Computed values

Formula & Symmetry & Functional & Atomic volume [Å3/atom] \\
\hline
ScAs3S6 & R3m, No. 160 & rVV10 & 21.3 \\